Calculated properties

[r2SCAN] amorphous In-Ga-O with In:Ga = 1:1, In atom (with a share of the trapped electrons; neighbours O at 2.08, 2.14, 2.17 and 2.50 Å; nearest metal Ga at 2.55 Å; 2.19 Å from the defect) at an O vacancy (charge 0; the missing O was bonded to 1 In and 2 Ga; nearest metals Ga at 1.6 Å, In at 2.2 Å, Ga at 3.1 Å, Ga at 3.7 Å and In at 3.8 Å) (remark: a learned potential made the glass): increase in s-electron count within the atomic sphere relative to the same atom without the defect = 0.16
[r2SCAN] amorphous In-Zn-O with In:Zn = 1:5, In atom (with a share of the trapped electrons; neighbours O at 2.10, 2.14, 2.17 and 2.18 Å; nearest metal Zn at 2.79 Å; 4.47 Å from the defect) at interstitial H (charge -1; as a hydroxyl; nearest metals Zn at 2.3 Å, Zn at 2.3 Å, In at 2.5 Å, Zn at 2.6 Å and Zn at 2.6 Å) (remark: a learned potential made the glass; it may ionize in a larger cell; metals trap two of the electrons, and in HSE06 such forms are almost never as stable as charge +1; includes a lasting rearrangement of the glass): increase in s-electron count within the atomic sphere relative to the same atom without the defect = 0.10
[r2SCAN] amorphous Ga-Zn-O with Ga:Zn = 1:1, Zn atom (with a share of the trapped electrons; neighbours O at 2.00, 2.01 and 2.06 Å; nearest metal Ga at 2.56 Å; 1.79 Å from the defect) at an O vacancy (charge 0; the missing O was bonded to 1 Ga and 3 Zn; nearest metals Zn at 1.5 Å, Ga at 1.7 Å, Zn at 1.8 Å, Zn at 2.5 Å and Ga at 3.3 Å) (remark: a learned potential made the glass): increase in s-electron count within the atomic sphere relative to the same atom without the defect = 0.06
[r2SCAN] low-density amorphous structure of InGaZnO4 at 5.53 grams per cubic centimetre, Zn atom (with a share of the trapped electrons; neighbours O at 1.94, 1.99 and 1.99 Å; nearest metal Ga at 2.55 Å; 1.75 Å from the defect) at an O vacancy (charge 0; the missing O was bonded to 1 In, 1 Ga and 2 Zn; nearest metals Ga at 1.6 Å, Zn at 1.8 Å, In at 2.2 Å, Zn at 2.6 Å and Ga at 3.5 Å) (remark: a learned potential made the glass): increase in s-electron count within the atomic sphere relative to the same atom without the defect = 0.05
[r2SCAN] amorphous In-Ga-Zn oxide (In:Ga:Zn = 1:1:4), In atom (with a share of the trapped electrons; neighbours O at 2.14 and 2.20 Å; nearest metal Zn at 2.62 Å; 3.81 Å from the defect) at an O vacancy holding one H (charge -1; as H on metal; the missing O was bonded to 1 Ga and 2 Zn; nearest metals Ga at 1.9 Å, Zn at 2.0 Å, Zn at 2.5 Å, Zn at 3.5 Å and Zn at 3.6 Å) (remark: a learned potential made the glass; metals trap two of the electrons, and in HSE06 such forms are almost never as stable as charge +1; includes a lasting rearrangement of the glass): increase in s-electron count within the atomic sphere relative to the same atom without the defect = 0.40
[r2SCAN] amorphous In2O3, In atom (with a share of the trapped electrons; neighbours O at 2.14, 2.14, 2.16 and 2.45 Å; nearest metal In at 2.88 Å; 3.1 Å from the defect) at interstitial H (charge -1; as a hydroxyl; nearest metals In at 2.4 Å, In at 2.5 Å, In at 2.6 Å, In at 2.8 Å and In at 3.1 Å) (remark: a learned potential made the glass; the structure isn't a minimum in HSE06; metals trap two of the electrons, and in HSE06 such forms are almost never as stable as charge +1; includes a lasting rearrangement of the glass): increase in s-electron count within the atomic sphere relative to the same atom without the defect = 0.12
[r2SCAN] amorphous In-Ga-Zn-O (In:Ga:Zn = 2:1:2), Ga atom (with a share of the trapped electrons; neighbours O at 1.86, 1.90, 1.91 and 1.99 Å; nearest metal In at 2.65 Å; 2.7 Å from the defect) at interstitial H (charge -1; as a hydroxyl; nearest metals Zn at 2.3 Å, In at 2.5 Å, Zn at 2.5 Å, In at 2.6 Å and Ga at 2.7 Å) (remark: a learned potential made the glass; it may ionize in a larger cell; metals trap two of the electrons, and in HSE06 such forms are almost never as stable as charge +1; includes a lasting rearrangement of the glass): increase in s-electron count within the atomic sphere relative to the same atom without the defect = 0.06
[r2SCAN] amorphous In-Ga-Zn-O (In:Ga:Zn = 5:1:3), Zn atom (with a share of the trapped electrons; neighbours O at 1.95, 2.10 and 2.28 Å; nearest metal In at 2.68 Å; 2.45 Å from the defect) at interstitial H (charge -1; as a hydroxyl; nearest metals Zn at 2.4 Å, Zn at 2.4 Å, In at 2.7 Å, In at 2.7 Å and Ga at 2.7 Å) (remark: a learned potential made the glass; it may ionize in a larger cell; metals trap two of the electrons, and in HSE06 such forms are almost never as stable as charge +1): increase in s-electron count within the atomic sphere relative to the same atom without the defect = 0.08